Calculated properties

r2SCAN meta-GGA predicts that Sr₂Ca₉O₁₁ (strontium calcium oxide) (space group C2/m, monoclinic) has a formation enthalpy of -3.15 eV atom⁻¹.
r²SCAN+rVV10 predicts that ThSb₂Te (space group Cmcm, orthorhombic) has a formation enthalpy of -0.86 eV atom⁻¹.
r²SCAN+D4 predicts that ThTeIF (space group P2₁/m, monoclinic) has a formation enthalpy of -2.33 eV atom⁻¹.
r2SCAN meta-GGA gives FeBrCl (space group P2221) a formation enthalpy of -0.86 eV atom⁻¹.
GGA-PBEsol predicts that the La-Rh-Bi compound LaRhBi (space group Pnma, orthorhombic) has a formation enthalpy of -0.77 eV atom⁻¹.
r²SCAN+rVV10 gives Ba₃PtN (barium platinum nitride) (space group Pnma, orthorhombic) a formation enthalpy of -0.67 eV atom⁻¹.
r2SCAN meta-GGA gives the Er-Zr-Ru compound ErZrRu₂ (space group Fm-3m, cubic) a formation enthalpy of -0.60 eV atom⁻¹.
r²SCAN+rVV10 predicts that AgLaOS (space group P4/nmm, tetragonal) has a formation enthalpy of -2.25 eV atom⁻¹.